Compound & Space group & Method & Result \\
\hline
La2AgSn8 & P4/mmm & r²SCAN & tin 5s occupation number per atom 1.6; E$_F$-referenced center of mass of the occupied Sn 5s partial DOS -6.99 eV; tin 5p occupation number per atom 2.4; E$_F$-referenced center of mass of the occupied Sn 5p partial DOS -2.82 eV \\
C$_4$H$_{16}$Cl$_6$N$_2$Sn & Pnnm & r2SCAN+rVV10 & tin 5p occupation number per atom 1.1; occupied Sn 5p band center relative to the valence band maximum -2.92 eV; carbon 2p occupation number per atom 3.1; occupied C 2p band center relative to the valence band maximum -4.29 eV; chlorine 3p occupation number per atom 5.5; occupied Cl 3p band center relative to the valence band maximum -1.11 eV \\
Ni$_3$Si & I4/mmm & r²SCAN & nickel 3d occupation number per atom 8.9; E$_F$-referenced center of mass of the occupied Ni 3d partial DOS -2.17 eV; silicon 3p occupation number per atom 3.1; E$_F$-referenced center of mass of the occupied Si 3p partial DOS -5.07 eV \\
K2Pd(NO3)4 & P21/c & r²SCAN & potassium 3p occupation number per atom 6.0; occupied K 3p band center relative to the valence band maximum -11.84 eV; palladium 4d occupation number per atom 8.6; occupied Pd 4d band center relative to the valence band maximum -1.53 eV; nitrogen 2p occupation number per atom 1.8; occupied N 2p band center relative to the valence band maximum -8.50 eV \\
Bi12PtCl12 & P1 & r2SCAN+rVV10 & bismuth 6s occupation number per atom 1.9; occupied Bi 6s band center relative to the valence band maximum -10.38 eV; bismuth 6p occupation number per atom 2.6; platinum 5d occupation number per atom 8.9; occupied Pt 5d band center relative to the valence band maximum -3.58 eV; chlorine 3p occupation number per atom 5.5 \\
CuZnCr$_4$Se$_8$ & F$\bar{4}$3m & r²SCAN & copper 3d occupation number per atom 9.7; E$_F$-referenced center of mass of the occupied Cu 3d partial DOS -2.02 eV; zinc 3d occupation number per atom 10; E$_F$-referenced center of mass of the occupied Zn 3d partial DOS -7.08 eV; chromium 3d occupation number per atom 4.7; E$_F$-referenced center of mass of the occupied Cr 3d partial DOS -2.13 eV \\
Sr$_2$PtZn$_2$ & C2/m & r²SCAN & platinum 5d occupation number per atom 9.5; E$_F$-referenced center of mass of the occupied Pt 5d partial DOS -3.00 eV; zinc 3d occupation number per atom 10; E$_F$-referenced center of mass of the occupied Zn 3d partial DOS -7.44 eV \\
BiMnSe$_2$ & R$\bar{3}$m & r2SCAN+rVV10 & bismuth 6s occupation number per atom 2.0; E$_F$-referenced center of mass of the occupied Bi 6s partial DOS -10.82 eV; bismuth 6p occupation number per atom 2.8; E$_F$-referenced center of mass of the occupied Bi 6p partial DOS -2.78 eV; manganese 3d occupation number per atom 5.3; E$_F$-referenced center of mass of the occupied Mn 3d partial DOS -3.64 eV \\
Mg$_4$Al$_5$ & P6$_3$/mmc & r²SCAN & aluminum 3p occupation number per atom 2.7; E$_F$-referenced center of mass of the occupied Al 3p partial DOS -3.49 eV \\
FeAl & Cm & r²SCAN & iron 3d occupation number per atom 6.8; E$_F$-referenced center of mass of the occupied Fe 3d partial DOS -2.64 eV; aluminum 3p occupation number per atom 2.4; E$_F$-referenced center of mass of the occupied Al 3p partial DOS -4.18 eV \\
C$_8$H$_{12}$F$_6$N$_4$O$_6$S$_2$Zn & P$\bar{1}$ & r2SCAN+rVV10 & nitrogen 2p occupation number per atom 3.3; occupied N 2p band center relative to the valence band maximum -3.91 eV; hydrogen 1s occupation number per atom 0.6; occupied H 1s band center relative to the valence band maximum -4.79 eV; sulfur 3p occupation number per atom 1.4; occupied S 3p band center relative to the valence band maximum -6.70 eV \\
La2NiGe3 & P6/mmm & r²SCAN & lanthanum 5d occupation number per atom 2.1; E$_F$-referenced center of mass of the occupied La 5d partial DOS -2.36 eV; lanthanum 4f occupation number per atom 0.2; E$_F$-referenced center of mass of the occupied La 4f partial DOS -1.71 eV; nickel 3d occupation number per atom 8.9; E$_F$-referenced center of mass of the occupied Ni 3d partial DOS -1.86 eV \\
Mg$_2$InGa$_2$ & P4/mbm & r²SCAN & indium 5s occupation number per atom 1.4; E$_F$-referenced center of mass of the occupied In 5s partial DOS -4.97 eV; indium 5p occupation number per atom 2.2; E$_F$-referenced center of mass of the occupied In 5p partial DOS -3.34 eV; gallium 4s occupation number per atom 1.4; E$_F$-referenced center of mass of the occupied Ga 4s partial DOS -6.14 eV \\
C$_{12}$H$_{12}$BiBr$_3$N$_2$ & P$\bar{1}$ & r2SCAN+rVV10 & nitrogen 2p occupation number per atom 3.6; occupied N 2p band center relative to the valence band maximum -4.52 eV; hydrogen 1s occupation number per atom 0.7; occupied H 1s band center relative to the valence band maximum -5.59 eV; carbon 2p occupation number per atom 2.9; occupied C 2p band center relative to the valence band maximum -4.88 eV \\
La2PtSn2 & C2/m & r²SCAN & tin 5s occupation number per atom 1.4; E$_F$-referenced center of mass of the occupied Sn 5s partial DOS -7.54 eV; tin 5p occupation number per atom 2.8; E$_F$-referenced center of mass of the occupied Sn 5p partial DOS -2.40 eV \\
Cd$_3$(CO$_3$)(SeO$_3$)(OH)$_2$ & Pnma & r2SCAN+rVV10 & cadmium 4d occupation number per atom 10; occupied Cd 4d band center relative to the valence band maximum -6.06 eV; hydrogen 1s occupation number per atom 0.3; occupied H 1s band center relative to the valence band maximum -5.45 eV; carbon 2p occupation number per atom 1.4; occupied C 2p band center relative to the valence band maximum -6.06 eV \\